crystal & space group & system & method & work function [eV] \\
\hline
AgSn & I4/m & (110) surface, 22.5 Å film & mTASK & 3.86 \\
FeRh$_2$Al$_3$ & P4/mmm & (110) face, 4.1 Å film & DFT-HSE06 & 4.65 \\